First-principles data

Within r²SCAN+rVV10, the reaction Ru(tmm)(CO)3 → Ru(tmm)(CO)2* + CO* (Ru(tmm)(CO)3 = tricarbonyl(trimethylenemethane)ruthenium) at a full inhibitor layer of butanal (bound by butanal → C4H7O* + ½ H2; 4.0 per nm²) on bare W(110) (1.48 nm² cell) (remark: not checked against measurements; the inhibitors move aside, over an unknown barrier) is found to have a transition-state level, with the zero of energy at the separated reactants of 0.77 eV, an E$_{a}$ from the adsorbed state of 1.21 eV, an inhibitor-induced shift in transition-state energy (inhibited minus uninhibited surface, each at its best site) of 6.50 eV and a final-state energy with products adsorbed, relative to reactants at infinite separation of -0.22 eV. the reaction Fe(CO)$_{3}$(NH$_{3}$)(g) + e⁻ → Fe(CO)$_{3}$⁺(g) + NH$_{3}$(g) + 2e⁻ was studied in PBE0-D3(BJ)//ωB97X-D3(BJ) (remark: not checked against measurements), where its thermochemical threshold E$_{th}$(0 K) equals 8.29 eV. Al(Me-amd)Cl$_{2}$ on Al$_{3}$Sc(111), mixed Al/Sc termination (Me-amd: N,N'-dimethylacetamidinate) was studied in rev-vdW-DF2 (remark: a pose with a barely broken bond is lower; some starts fell apart, so it may be short-lived), where its minimum Al-Al bond length between adsorbate and surface equals 2.55 Å, its shortest Al-Sc distance (adsorbate Al, surface Sc) equals 3.38 Å, its shortest N-Sc distance (adsorbate N, surface Sc) equals 2.21 Å, its shortest Cl-Sc distance (adsorbate Cl, surface Sc) equals 2.63 Å, its r(Al–N) within the adsorbate equals 1.91 Å and its maximum C–N bond distance in the adsorbate equals 1.48 Å. Within collision theory for hard spheres 5 Å across, the vapor-phase conversion of RuF₅ and SiH₃ into RuF₄ and SiH₃F by an abstraction mechanism (remark: not checked against measurements; no saddle was found, and the real rate may be far lower) is found to have a common logarithm of an upper bound on the second-order rate coefficient in cm³ molecule⁻¹ s⁻¹ at 100 °C in the infinite-pressure limit of -9.4, a common logarithm of an upper bound on the second-order rate coefficient in cm³ molecule⁻¹ s⁻¹ at 200 °C in the infinite-pressure limit of -9.3, a common logarithm of an upper bound on the second-order rate coefficient in cm³ molecule⁻¹ s⁻¹ at 300 °C in the infinite-pressure limit of -9.3 and a common logarithm of an upper bound on the second-order rate coefficient in cm³ molecule⁻¹ s⁻¹ at 400 °C in the infinite-pressure limit of -9.2. the decomposition SiCl$_{2}$I$_{2}$* → SiClI$_{2}$* + Cl* over Si-terminated PtSi(011), indexed with b < a < c was studied in harmonic transition-state theory on RPBE//rev-vdW-DF2 (remark: a bond is so stretched that an adsorbate may be little more than its pieces; further bonds break past the saddle), where its log10 of the reverse rate coefficient in s⁻¹ per surface site at 300 °C, for unit coverages of the reacting species equals -5.1. gaseous BrNO (name: nitrosyl bromide) was studied in binary-encounter-Bethe (BEB) theory on Hartree-Fock orbitals with an ωB97M-V threshold (remark: not checked against measurements), where its total ionisation cross section σ$_{ion}$ for 100 eV electrons equals 6.58 Å², its total ionisation cross section σ$_{ion}$ for 200 eV electrons equals 5.25 Å², its total ionisation cross section σ$_{ion}$ for 500 eV electrons equals 3.11 Å² and its total ionisation cross section σ$_{ion}$ for 1000 eV electrons equals 1.89 Å². the aqueous cleavage of the Si-Sn bond of SiH2(OH)-SnH3 (a cluster model of SiGeSn) by OH⁻ (3 further explicit waters, etchant at 1 mol/L, associative path) was studied in r²SCAN-D4/SMD//B3LYP-D4 (remark: this method missed its lab check), where its ΔG of the reactant complex vs. separated reactants (25 °C) equals -20.6 kJ mol⁻¹, its free energy of TS1 (Si–O formation with H transfer) relative to the isolated reactants at 25 °C equals 34.9 kJ mol⁻¹, its relative free energy ΔG of the adduct IM1 at 25 °C (separated reactants taken as zero) equals 11.0 kJ mol⁻¹, its ΔG(isolated reactants → transition state 2) for cleavage of the Si–Sn bond at 25 °C equals 17.4 kJ mol⁻¹, its ΔG(IM2) relative to isolated reactants (bond cleaved, new group on central atom, T = 25 °C) equals -73.6 kJ mol⁻¹ and its free energy of the third activated complex (H transfer) relative to the sum of the individual reactant free energies at 25 °C equals -40.1 kJ mol⁻¹. Within HSE06, mercury replacing zirconium (Hg$_{\mathrm{Zr}}$) in monoclinic ZrO$_{2}$ (total spin moment of 1 μB in the -1 charge state and 0 μB in the -2 charge state) (remark: one charge is never the lowest (negative U); such values missed their lab check) is found to have a 0 K emission peak width (FWHM) for capture of a CBM electron by the -1 charge state of 0.49 eV. Within B3LYP-D4/C-PCM with no outer waters, the aqueous [Sn(C$_{2}$H$_{4}$NO$_{2}$)(H$_{2}$O)$_{2}$]⁺ ion (distorted seesaw, singlet, ligand bound by 1 amine N and 1 carboxyl O; ligand, in any protonation state: glycinate) is found to have a d(O–H) of the most positively charged hydrogen of 0.973 Å, a zero-point energy of 310.2 kJ mol⁻¹ and a CN of Sn of 4. loss of one F atom from adsorbed Al(C$_{2}$H$_{5}$)$_{2}$F to the surface, forming Al(C$_{2}$H$_{5}$)$_{2}$* and F*, on Al-terminated RuAl(100) was studied in RPBE//rev-vdW-DF2, where its E$_{TS}$ − E$_{IS}$, with the adsorbed reactant as initial state equals 0.89 eV and its transition-state energy referenced to the vapor-phase reactant equals -0.12 eV. the perovskite compound SrHfO$_{3}$ (epitaxial (001) film, in-plane biaxial strain of +2%, orthorhombic Pnma, pseudocubic cell with a ≤ b) was studied in PBEsol on r²SCAN+rVV10 geometries (remark: not checked against measurements), where its average BEC of Sr along a equals 2.54 e, its mean Born effective charge Z*$_{bb}$ of Sr equals 2.54 e, its average Born effective charge of Sr along the c axis equals 2.44 e, its average BEC of Hf along a equals 5.66 e, its mean Born effective charge Z*$_{bb}$ of Hf equals 5.66 e and its average Born effective charge of Hf along the c axis equals 5.82 e. Within r2SCAN, a nitrogen-on-gallium antisite defect (N$_{\mathrm{Ga}}$) in GaN (charge 0, C3v symmetry, local vibrational mode: the 4th highest of 4 found about its light atoms, 2-fold degenerate, in a phonon gap) (remark: the structure may be metastable in r2SCAN; further local modes may be missing; may depend on the cell's size and k-points) is found to have a mode kinetic energy fraction on the defect N of 0.27, a share of the mode's kinetic energy (on an N 1.55 Å from the defect's N, the highest in share of 3 such) of 0.17, a share of the mode's kinetic energy (on an N 1.55 Å from the defect's N, the 2nd highest in share of 3 such) of 0.16 and a share of the mode's kinetic energy (on an N 1.55 Å from the defect's N, the 3rd highest in share of 3 such) of 0.16. Within r2SCAN, an In atom (bonded to 5 O; 2.82 Å from the defect) at an O vacancy holding one H (charge -1; as H on metal; the missing O was bonded to 3 In; nearest metals In at 1.4 Å, In at 1.9 Å, In at 2.3 Å, In at 3.1 Å and In at 3.8 Å) in In$_{2}$O$_{3}$ with an amorphous structure (remark: not checked against measurements; a learned potential made the glass; metals trap two of the electrons, and in HSE06 such forms are almost never as stable as charge +1; without the cell's charged background, about 0.2 eV higher per unit of positive charge; with the core hole its sign may differ) is found to have an initial-state In 1s core-level binding energy shift relative to the In average in the defect-free film of -0.36 eV and an initial-state In 1s core-level binding energy shift relative to the same atom in the defect-free structure of -0.10 eV. Within LAK, LiGe (I41/amd) (r2SCAN structure) is found to have an average Fermi velocity of 8.97 ×10⁵ m/s. A Ga atom (bonded to 4 O; 3.62 Å from the defect) at an O vacancy holding one H (charge +1; as H on metal; the missing O was bonded to 2 Ga and 2 Zn; nearest metals Ga at 1.7 Å, Zn at 2.5 Å, Zn at 2.7 Å, Zn at 3.4 Å and Ga at 3.6 Å) in a-Ga-Zn-O (cation ratio Ga:Zn = 1:2) was studied in LAK on r²SCAN geometries (remark: such values missed their lab check; a learned potential made the glass; includes a lasting rearrangement of the glass), where its quadrupole interaction constant C_Q of the ⁷¹Ga nucleus equals -8.8 MHz. the gas-phase dissociative electron attachment e⁻ + NiCl(NH2) → NiCl + NH2⁻ was studied in r²SCAN-D4//ωB97X-D3(BJ) (remark: not checked against measurements), where its thermochemical threshold E$_{th}$(0 K) equals 2.90 eV.